Simulation summary

According to PBEsol, Y2ScIn3Se6 in C2/m (remark: doubtful: it relaxed to a cell whose proportions differ from the given one's by over 8%) has an electron effective mass m* of 0.65 mₑ.
According to TASK, CaCu2SiS4 in I-42m (remark: doubtful) has an electron effective mass m* of 0.98 mₑ.
At the r2SCAN+rVV10 level, Zn2TiPbO6 in R3 shows an electron effective mass m* of 0.44 mₑ.
According to PBEsol+D3(BJ), AgPO3 in C2/m has an electron effective mass m* of 0.43 mₑ.
At the HLE16 level, CaCdO2 in R-3m shows an electron effective mass m* of 0.41 mₑ.
At the HSE06 level, InWN3 in P21/m shows an electron effective mass m* of 0.81 mₑ.
At the mBJ level, Cs2ZnO2 in I4/mmm shows an electron effective mass m* of 0.62 mₑ.
According to PBEsol, Al2B2AsP3 in Pm (remark: doubtful) has an electron effective mass m* of 0.39 mₑ.
At the mBJ level, NaBO2 in Cc shows an electron effective mass m* of 0.70 mₑ.
According to PBEsol, Cs2Na3H5 in C2/m (remark: doubtful) has an electron effective mass m* of 0.52 mₑ.
According to rVV10, BiSbTe2Cl2 in Pm has an electron effective mass m* of 0.16 mₑ.
According to LDA, CsRbCa2Bi2 in P4mm has an electron effective mass m* of 0.15 mₑ.
At the mBJ level, BaSnN2 in I-42d shows an electron effective mass m* of 0.40 mₑ.
At the PBEsol level, Ca4N2HI in R-3m shows an electron effective mass m* of 0.70 mₑ.
According to r2SCAN, MgCd2Zn5Te8 in P3m1 has an electron effective mass m* of 0.12 mₑ.
According to r2SCAN, AgScS2 in I-42d has an electron effective mass m* of 0.93 mₑ.
According to r2SCAN, BeZnCdTe3 in Cc has an electron effective mass m* of 0.14 mₑ.
At the r2SCAN level, KIrSe2 in P-3m1 shows an electron effective mass m* of 0.38 mₑ.
According to PBEsol, Al4PAsSb2 in I-42m has an electron effective mass m* of 0.17 mₑ.
According to PBEsol, BeZn4Se5 in R3m has an electron effective mass m* of 0.12 mₑ.
According to r2SCAN, CaCdSi2N4 in I-4 has an electron effective mass m* of 0.34 mₑ.
At the WC level, Li2MgCl4 in Cmmm shows an electron effective mass m* of 0.38 mₑ.
According to AK13, Mg3Zn3S2Te4 in P3m1 has an electron effective mass m* of 0.45 mₑ.
According to r2SCAN, GeSb4STe6 in P-3m1 has an electron effective mass m* of 0.12 mₑ.
According to PBEsol, LaIn2BiTeS3 in Pm (remark: doubtful) has an electron effective mass m* of 0.13 mₑ.
At the LAK level, SrSnSe2 in Cm shows an electron effective mass m* of 0.28 mₑ.
At the r2SCAN level, Ag2ZnSiTe4 in I-4 shows an electron effective mass m* of 0.11 mₑ.
At the HSE06 level, RbTlSe in R3m shows an electron effective mass m* of 0.49 mₑ.
At the r2SCAN level, Sn2TiS5Se in Cm (remark: doubtful) shows an electron effective mass m* of 1.02 mₑ.
At the PBEsol+D3(BJ) level, Mg3HgS3Te in Pmm2 shows an electron effective mass m* of 0.17 mₑ.
According to mBEEF, CsRbK2Au2Bi2 in Pm has an electron effective mass m* of 0.27 mₑ.
According to WC, CaMgS2 in P4/mmm has an electron effective mass m* of 0.34 mₑ.